Computed values

| Formula | Case | Functional | Remark | ¹⁷O C_Q [MHz] |
|---|---|---|---|---|
| InGaZnO4 with an amorphous structure | O atom (bonded to 2 In and 1 Ga; 3.45 Å from the defect) at interstitial H (charge -1; as a hydroxyl; nearest metals In at 2.6 Å, Zn at 2.6 Å, Ga at 2.7 Å, In at 2.7 Å and In at 2.7 Å) | HSE06 on r2SCAN geometries | such values missed their lab check; a learned potential made the glass; metals trap two of the electrons, and in HSE06 such forms are almost never as stable as charge +1 | 6.31 |